tetragonal BSbO4 in I4_1/amd by DFT-PBEsol -> mean electron mass 0.27 electron masses
SrPbSnTiO6 in I-4, +1.5% biaxial strain in the (100) plane, other dimensions held by DFT-PBE (remark: doubtful) -> mean electron mass 0.57 electron masses
rhombohedral Ga5P3As2 in R3m by DFT-r2SCAN -> mean electron mass 0.20 electron masses
tetragonal Ca2TiSnO6 in P4/mmm by PBEsol+U (remark: doubtful) -> mean electron mass 0.71 electron masses
trigonal MgAl2SiO6 in P-3m1, (0001) biaxial strain, ε = +3% by LDA (VWN) -> mean electron mass 0.43 electron masses
monoclinic TeSe5 in C2 by PBE+D3(BJ) (remark: doubtful: the gap is so narrow that the bands may be inverted) -> mean electron mass 0.07 electron masses
monoclinic Zn2Sn2P3As in C2, (010) biaxial strain, ε = +2% by PBEsol+U -> mean electron mass 0.06 electron masses
trigonal Cs2AgGaCl6 in P-3m1 by PW91 -> mean electron mass 0.76 electron masses
B4NP3 in Pmm2 by GFN1-xTB (tight binding) -> mean electron mass 0.67 electron masses
monoclinic ZrBr4 in P2/c, (001) biaxial strain, ε = -1.5% by r²SCAN+D3(BJ) (remark: doubtful: the k-points may have missed a band edge, or a crossing of bands) -> mean electron mass 3.01 electron masses
LN-type ZnTiO3 by DFT-PBE (remark: doubtful) -> mean electron mass 2.06 electron masses
tetragonal SMoO6 in P42_12 by DFT-PBEsol (remark: doubtful: the gap is so narrow that the bands may be inverted) -> mean electron mass 0.62 electron masses
rhombohedral Sr3VMnO8 in R3m, (0001) biaxial strain, ε = +3% by TPSS -> mean electron mass 1.90 electron masses
monoclinic AsAl2BN4 in Cm, under 2 GPa pressure by SCAN -> mean electron mass 1.12 electron masses
cubic CaTiO3 by DFT-PBE -> mean electron mass 0.56 electron masses
Zr3Sn3N8 in R-3m by BLYP -> mean electron mass 0.31 electron masses